Computed values

hexagonal close-packed zirconium, (11$\bar{2}$0) surface plane, 8.0 Å thick film by BLYP (remark: doubtful: it includes the strain energy of another functional's geometry) => surface energy 1.3 J/m2 [lab value: Zr (α (hcp), P63/mmc): mean surface energy = 1.9 J/m²]
monoclinic lithium carbonate, (001) surface plane, 8.7 Å thick film by RPBE (remark: doubtful: it includes the strain energy of another functional's geometry) => surface energy 0.1 J/m2
Mg$_{2}$CdZnO$_{4}$ [P4mm, tetragonal], (110) surface plane, 4.4 Å thick film by PBE => surface energy 0.6 J/m2
HfTiN$_{2}$ [P4/mmm, tetragonal], (110) surface plane, 8.8 Å thick film by r2SCAN+rVV10 (remark: doubtful: it includes the strain energy of another functional's geometry) => surface energy 1.9 J/m2
In$_{2}$PSb [P3m1, trigonal], (11$\bar{2}$0) surface plane, 8.7 Å thick film by PBEsol => surface energy 0.4 J/m2
GeSiO$_{4}$ [P2/c, monoclinic], (001) surface plane, 7.0 Å thick film by MACE-MPA-0 (machine-learned potential) => surface energy 1.4 J/m2
Al$_{2}$GaAs$_{3}$ [I$\bar{4}$m2, tetragonal], (100) surface plane, 10.0 Å thick film by TPSS (remark: doubtful: it includes the strain energy of another functional's geometry) => surface energy 0.7 J/m2
CaZnF4 [I41/a], (001) surface, 8.4 Å film by PET-MAD-S 1.6 (machine-learned potential) => surface energy 0.6 J/m2
GaAl$_{3}$S$_{6}$ [Cm, monoclinic], (010) surface plane, 3.6 Å thick film by r2SCAN (remark: doubtful: it includes the strain energy of another functional's geometry) => surface energy 0.4 J/m2
NiAs-type titanium monosulfide, (10$\bar{1}$0) surface plane, 11.0 Å thick film by MACE-MPA-0 (machine-learned potential) => surface energy 0.9 J/m2
zinc-blende mercury selenide, (110) surface plane, 11.1 Å thick film by PBE+D3(BJ) (remark: doubtful: it includes the strain energy of another functional's geometry) => surface energy 0.4 J/m2
Cu2Al3 [C2/m], (010) surface, 8.7 Å film by PET-MAD-S 1.6 (machine-learned potential) => surface energy 1.3 J/m2